First-principles data

compound; symmetry; method; result
orthorhombic ScZnAlSn; Pmmm; r2SCAN; "modulus of rigidity (G) 46.5 GPa; modulus of elasticity 117 GPa; transverse contraction ratio 0.26; density 5.72 g/cc; bulk modulus B 80.0 GPa; universal anisotropy factor A_U 0.05"
orthorhombic SnBi3; Pmmn; r²SCAN+rVV10; density of electronic states at ε_F 0.42 per eV per atom
Gd2SeCl4; C2/c; r²SCAN shifted to the HSE06 gap; "optical absorption edge at 1 μm⁻¹ (direct transitions only) 4.05 eV; calculated energy difference ΔE (absorption onset minus band gap) 0.04 eV; optical absorption edge at 10 μm⁻¹ (direct transitions only) 4.43 eV; direct optical absorption coefficient α at λ = 589 nm 0.00 per μm; ideal PCE at 0.5 μm absorber thickness (direct transitions only) 0.0 %"
monoclinic Ca5Co2N6; C2/c; r2SCAN; ⟨μ_spin(Co)⟩ including induced moments 3.72 Bohr magnetons
tetragonal ScFeC2; P4/nmm; r2SCAN; largest sphere-integrated spin magnetisation 2.14 Bohr magnetons
hexagonal Y3CuGa2Al3; P-62m; r2SCAN; "nearest-neighbour Cu–Al distance 2.68 Å; nearest-neighbour Ga–Al distance 2.73 Å; nearest-neighbour Y–Cu distance 2.85 Å"
monoclinic NaMgHgF5; C2/c; r2SCAN; E_f -2.71 eV per atom
Ruddlesden-Popper K3Ni2F7; -; r²SCAN+U; magnetization M 0.00 Bohr magnetons per atom
tetragonal ordered TiFePtGa0.5Al0.5; P-4m2; r2SCAN; "largest sphere-integrated spin magnetisation 2.09 Bohr magnetons; energy difference E_non-AM − E_AM between the most stable non-altermagnetic and altermagnetic orders -3.9 meV per magnetic atom"
tetragonal Sr2RuO4; I41/acd; r2SCAN; magnetization M 0.00 Bohr magnetons per atom
tetragonal Ba5In2As; I4/mcm; r2SCAN; "elastic constant C11 35.4 GPa; elastic constant C12 19.7 GPa; elastic constant C13 16.2 GPa; elastic constant C33 25.7 GPa; elastic constant C44 10.3 GPa; elastic constant C66 9.1 GPa"
orthorhombic Mg14AlSb; Amm2; r2SCAN; density of electronic states at ε_F 0.33 per eV per atom
tetragonal PdCu6Ag; P4/mmm; r2SCAN; "average Bader charge of Pd -0.41 e; average Bader charge of Cu 0.10 e; average Bader charge of Ag -0.17 e"
tetragonal CaAg4In6; I-42m; r2SCAN; "hyperbolic bandwidth 0.00 eV; mean imaginary dielectric constant ε₂ due to interband transitions at wavelengths of 800 to 2500 nm 54"
hexagonal SmMgTl; P-62m; r2SCAN; density of electronic states at ε_F 0.10 per eV per atom
tetragonal La2Zn7In; P-4m2; r2SCAN; E_f -0.40 eV per atom
triclinic C12H12ClN3O5; P-1; r²SCAN+rVV10 shifted to the HSE06 gap; "calculated energy difference ΔE (absorption onset minus band gap) 0.02 eV; optical absorption edge at 10 μm⁻¹ (direct transitions only) 2.88 eV; direct optical absorption coefficient α at λ = 589 nm 0.00 per μm; ideal PCE at 0.5 μm absorber thickness (direct transitions only) 6.3 %"
monoclinic TcC4H6S4; C2/m; r²SCAN+rVV10; "elastic constant C44 3.7 GPa; elastic constant C55 14.8 GPa; elastic constant C66 2.6 GPa; elastic constant C15 0.8 GPa; elastic constant C25 0.8 GPa; elastic constant C35 -2.3 GPa"
trigonal KTi3Si2O(PO4)6; P-31c; r²SCAN+U; "nearest-neighbour P–O distance 1.52 Å; nearest-neighbour Si–O distance 1.59 Å; nearest-neighbour Ti–O distance 1.93 Å; nearest-neighbour K–O distance 3.09 Å"
rhombohedral TiSnSe2; R-3m; r2SCAN; "volume-normalized absorption cross section of a small nanosphere in water (400–700 nm) 23 μm²/μm³; volume-normalized absorption cross section of a small nanosphere in water (700–1350 nm) 7.2 μm²/μm³"
CaSn2O2(PO4)2; Fddd; r2SCAN; electron band mass 0.45 m_0
orthorhombic Mg7Ag2Au2; Imm2; r2SCAN; "unscreened Drude ħω_p 5.86 eV; minimum unscreened ħω_p over polarizations 5.25 eV; lowest plasmon energy 9.27 eV; plasmonic figure of merit −ε′/ε″ at 633 nm 0.89; opaque-surface solar absorptance α_sol 22 %; T_lum (film thickness 10 nm) 24 %"
tetragonal HfTaMo; I4mm; r2SCAN; electronic density of states N(E_F) with SO coupling 1.20 per eV per atom
orthorhombic YbBr2; Pnnm; r²SCAN+rVV10 shifted to the HSE06 gap; "refractive index n along [100] at λ = 589 nm 1.88; refractive index for 589 nm light polarised parallel to the b-axis 1.90; n (E ∥ c, λ = 589 nm) 1.96"
hexagonal BaRu2Ga9; P6/mmm; r2SCAN; "n(Ga 4p) per atom summed over filled states 2.0; occupied Ga 4p band center relative to the Fermi level -3.32 eV"
orthorhombic LuGe2; Cmcm; r2SCAN; "average Bader charge of Lu 1.58 e; average Bader charge of Ge -0.79 e"
trigonal Ba2Co2AlF11; P32; r²SCAN+U; "density-of-states mass of conduction electrons 29 m_0; electron effective density of states (Nc) at room temperature 3.9e+21 per cm³; E(next same-spin CB) − E(lowest CB) 0.01 eV; ΔE from CBM to opposite-spin CBM 0.00 eV; valence band DOS mass 25 m_0; N_v at room temperature 3.1e+21 per cm³"
cubic Sr6BiO8; Fm-3m; r2SCAN; "electric field gradient V_zz at Sr 5.80 ×10²¹ V/m²; Sr-site field-gradient asymmetry parameter 0.66; absolute value of eQV_zz/h at the strontium nucleus 42.8 MHz; maximum strontium nuclear quadrupole resonance (NQR) frequency 6.87 MHz; electric field gradient V_zz at Bi 0.00 ×10²¹ V/m²"
triclinic C12H33F12N6NaO12Si2; P-1; HSE06; "calculated minimum direct energy gap 6.24 eV; bandgap calculated with spin–orbit coupling (SOC) 6.24 eV"
LaAuIn5; P4/mmm; r2SCAN; bulk resistivity times mean free path along the axis where the product is largest 20.7 ×10⁻¹⁶ Ω m²
MgHfRhPt; F-43m; r2SCAN; "nearest-neighbour Hf–Rh distance 2.77 Å; nearest-neighbour Mg–Pt distance 2.77 Å; nearest-neighbour Mg–Rh distance 2.77 Å"
orthorhombic Y6Cu2Al; Immm; r2SCAN; mean atomic volume 26.1 Å³ per atom